We ran DFT-r2SCAN on monoclinic zirconia (space group P2₁/c) and found that its lattice thermal conductivity in its best direction at 600 K by the Boltzmann equation in r2SCAN is 5.90 W/(m K), its free path beyond which half of the heat is carried at 600 K by the Boltzmann equation in r2SCAN is 9.4 nm, its mean lattice thermal conductivity with one isotope of each element at 600 K by the Boltzmann equation in r2SCAN is 5.20 W/(m K) and its share of the heat-carrying phonons' scattering that is by four-phonon collisions at 600 K by the Boltzmann equation in r2SCAN is 9 %.
We ran DFT-r2SCAN on monoclinic aluminum vanadate (space group C2/m) (temperature: 600) and found that its lattice thermal conductivity in its best direction at 600 K by the Boltzmann equation in r2SCAN is 9.32 W/(m K), its mean lattice thermal conductivity with one isotope of each element at 600 K by the Boltzmann equation in r2SCAN is 7.00 W/(m K), its share of the heat-carrying phonons' scattering that is by four-phonon collisions at 600 K by the Boltzmann equation in r2SCAN is 11 % and its free path beyond which half of the heat is carried at 600 K by the Boltzmann equation in r2SCAN is 19.5 nm.
We ran DFT-r2SCAN on cubic Sr₂AlVO₆ (space group Fm3̄m) (temperature: 600) and found that its lattice thermal conductivity in its best direction at 600 K by the Boltzmann equation in r2SCAN is 4.67 W/(m K), its mean lattice thermal conductivity with one isotope of each element at 600 K by the Boltzmann equation in r2SCAN is 4.67 W/(m K), its share of the heat-carrying phonons' scattering that is by four-phonon collisions at 600 K by the Boltzmann equation in r2SCAN is 13 % and its free path beyond which half of the heat is carried at 600 K by the Boltzmann equation in r2SCAN is 5.6 nm.